Crystal	Symmetry	Case	Method	Remark	Result
SiB4CO6	F-43m	-	r²SCAN	-	energy of formation -2.14 eV/atom
V2SiO4	Pnma	-	r²SCAN	the magnetic order is undecided	net moment 0.00 μB/atom
TaN2	Immm	-	r²SCAN	-	volume 12.3 Å³/atom
TaNb4Fe4Ge4	I4/m	-	r²SCAN	the magnetic order is undecided	net moment 0.83 μB/atom
V2MoO7	P21	-	HSE06+D3	-	computed least direct gap 2.14 eV; density 4.98 g/cm³
InAl2GeO6	R-3	-	r2SCAN+U	-	volume 11.6 Å³/atom
VCr2CoAs3	C2/m	-	r2SCAN+rVV10	-	net moment 0.58 μB/atom
Fe3Rh5Si2	P4/mbm	-	r²SCAN	-	volume 13.8 Å³/atom
La2AcMnPO3Te	P4/nmm	transition: Néel	HSE06 fit to orders	-	mean-field Néel temperature by the fit to orders in HSE06 1165 K; Curie-Weiss temperature by the fit to orders in HSE06 -2172 K; magnon bandwidth by the fit to orders in HSE06 120 meV; magnon speed by the fit to orders in HSE06 33.3 km/s
CoC4	Pmmm	-	r2SCAN+rVV10	-	largest atomic moment 1.49 μB; magnetisation 0.00 T; size of the spin polarisation at Fermi level 0.00 %; lead of parallel spins over the best other order -99 meV per magnetic atom
SnSi6	Cmmm	-	r²SCAN	-	energy of formation 0.05 eV/atom
BiV2O6	P21/m	-	r²SCAN	-	energy of formation -2.24 eV/atom
Zn2RhO4	Imma	no spin	r²SCAN	-	volume 10.8 Å³/atom
Mn4CoSiB2	I4/mcm	-	r2SCAN with spin-orbit coupling in second variation	-	orbital moment of the most magnetic atom in r2SCAN 0.012 μB
AlGe	Cmcm	-	r²SCAN	-	computed band gap 0.00 eV
Co9Ge4B2	I-42m	-	r²SCAN	-	shear modulus 94 GPa; Young's modulus 245 GPa